DFT results

LiTl$_{2}$PaSe$_{4}$ (P2/m, no. 10) / HSE06 hybrid DFT / computed least direct gap: 2.04 eV / computed band gap with spin-orbit coupling: 1.28 eV / computed least direct gap with spin-orbit coupling: 1.74 eV
germanium dioxide (GeO$_{2}$) (Ama2, no. 40) / r2SCAN with spin–orbit coupling / r2SCAN gap with the coupling: 4.48 eV [experiment: GeO2 (rutile, P42/mnm): band gap 4.68 eV]
Zr6RhAs2 (P-62m) / r2SCAN meta-GGA / mean Bader charge (Zr): 1.02 e / mean Bader charge (Rh): -2.37 e / mean Bader charge (As): -1.87 e
Ba$_{3}$Ag$_{2}$ (I4/mmm, no. 139) / r2SCAN+rVV10 / states at the Fermi level: 0.96 per eV per atom
La$_{2}$Mg$_{4}$FePt (Amm2, no. 38) / r2SCAN meta-GGA / states at Fermi level with spin-orbit coupling: 0.50 per eV per atom / cohesive energy with spin-orbit coupling: 3.35 eV/atom
Sr$_{2}$RhPd$_{3}$As$_{4}$ (P$\bar{4}$m2, no. 115) / r2SCAN meta-GGA / absorption of a small sphere in water (400 to 700 nm): 30 μm²/μm³ / absorption of a small sphere in water (700 to 1350 nm): 6.0 μm²/μm³
Ti$_{6}$CoIn$_{2}$ (P$\bar{6}$2m, no. 189) / r2SCAN meta-GGA / quadrupole coupling size (In): 296 MHz / highest NQR line (In): 49.3 MHz
Y$_{2}$FeO$_{5}$ (Pnma, no. 62) / HSE06 hybrid DFT / sizes of the largest moments within atomic spheres (Fe): 3.23 μB / sizes of the largest moments within atomic spheres (O): 0.24 μB
LiHgZn$_{2}$F$_{8}$ (Cmmm, no. 65) / HSE06 hybrid DFT / sizes of the largest moments within atomic spheres (Hg): 0.34 μB / sizes of the largest moments within atomic spheres (F): 0.16 μB
SrCuVTe$_{3}$ (P2$_{1}$/m, no. 11) / HSE06 hybrid DFT / computed least direct gap: 0.59 eV
Rb$_{2}$LiBaCl$_{5}$ (Cmc2$_{1}$, no. 36) / r2SCAN+rVV10 / energy above hull: 13 meV/atom / cohesive energy: 3.83 eV/atom / density: 3.31 g/cm³
TaMoIrPt (Pmmm, no. 47) / r2SCAN meta-GGA / electrons per atom (filled shells, Pt 5d): 8.7 / band centre from the Fermi level (filled shells, Pt 5d): -4.43 eV